Calculations on the band of the antisymmetric Si-H stretch of SiH3 bonded to Ge (one mode per cell) at the reacting site before the step SiH3* → SiH* + H2(g) (at two bonded surface atoms (Ge-SiH3 and Ge-H)) on otherwise H-terminated Si(110) (lateral cell size 1.3 nm²) with GGA-PBEsol yield a mean bond distance of the stretching bonds of 1.501 Å.

Calculations on the band of the symmetric Si-C stretch of CH3 bonded to Si (mixed with the motion of the slab's own bonds; one mode per cell) at the reacting site before the step O-H* + O-SiMe2(NMe2)* → (O)2SiMe2* + HNMe2 (earlier: SiMe2(NMe2)2 binds at O-H and loses NMe2 as HNMe2) on amorphous SiO2 surface with 4.1 OH groups per nm² (lateral cell size 1.5 nm²) with rev-vdW-DF2 (remark: one small patch, and a learned potential made the glass) yield a mean bond distance of the stretching bonds of 1.863 Å.